With DD-r2SCAN, we obtain for interstitial Co (Co_{i}) in monoclinic HfO2 (M_tot = 2 μ_B at q = +1, M_tot = 1 μ_B at q = 0, metastable state at q = +1) (remark: such values missed their lab check) a vertical photoionization energy (electron release from charge 0) of 2.82 eV.